Simulation summary

HSE06 run on Ir2O2F3(0 0 1) surface [#15], slab thickness = 8.1 Å finished: work function φ = 6.1 eV
HSEsol run on Sc6Ag5Sn, (001) surface slab, approximately 7 Å thick, {110} in cubic notation, with cadmium replacing the outermost silver finished: work function φ = 4.1 eV
WC run on NbW2Mo(1 1 0) surface [#216], slab thickness = 11.2 Å finished: work function φ = 4.4 eV
r2SCAN run on Zr2WVC4, (11-20) surface slab, with a thickness of about 8 Å finished: work function φ = 3.5 eV
HSEsol run on Hf4InC2Sb [P-6m2], (11-20) surface, 8.3 Å film finished: work function φ = 3.7 eV
HSE06 run on Ca2BiAs(1 1 0) surface [#123], slab thickness = 7.5 Å finished: work function φ = 3.9 eV
r2SCAN+rVV10 run on PtNiZn3 [C2/c], (001) surface, 4.3 Å film finished: work function φ = 4.7 eV
PBEsol run on BaLaAu4(1 0 0) surface [#119], slab thickness = 8.4 Å finished: work function φ = 3.1 eV
r2SCAN run on Hf5Co4Zn(1 1 0) surface [#123], slab thickness = 4.4 Å (remark: doubtful) finished: work function φ = 4.0 eV
HISS+SOC run on Nb3Ni5Sb5(1 0 0) surface [#5], slab thickness = 9.2 Å finished: work function φ = 4.5 eV
WC run on Mg3La2Zn3 [R3m], (11-20) surface, 7.5 Å film finished: work function φ = 2.7 eV
N12 run on Y3Au5 [P-62m], (10-10) surface, 18.9 Å film finished: work function φ = 3.1 eV